Computed values

- Bi3SbS2TeSe3 (Cm, monoclinic): PET-OMAD-S (machine-learned potential) (remark: doubtful: it includes the strain energy of another functional's geometry) energy of mixing from Bi3SbS2Te4 and Bi3SbS2Se4 in the Cm structure -9.441 meV/atom